{"formula": "tetragonal ordered PbS₀.₅Se₀.₅", "sg": "P4/mmm, No. 123", "case": "(110) slab, thickness t = 6.0 Å", "xc": "PET-OMat-S (machine-learned potential)", "surface energy [J/m²]": 0.09}
{"formula": "orthorhombic PtCu₄", "sg": "Immm, No. 71", "case": "(001) slab, thickness t = 6.5 Å", "xc": "PBE", "remark": "doubtful: it includes the strain energy of another functional's geometry", "surface energy [J/m²]": 2.06}
{"formula": "alpha-PbO2-type stannic oxide", "case": "(001) slab, thickness t = 7.9 Å", "xc": "SevenNet-0 (machine-learned potential)", "surface energy [J/m²]": 1.33}
{"formula": "Rh2SiGe", "sg": "Pmc21", "case": "(010) surface, 19.3 Å film", "xc": "PBEsol", "surface energy [J/m²]": 2.41}